Compound	Symmetry	System	Method	Calculated band-gap energy [eV]
monoclinic GeSi2N4	P2_1/m	-1.6% biaxial strain in the (001) plane	GFN1-xTB (tight binding)	3.80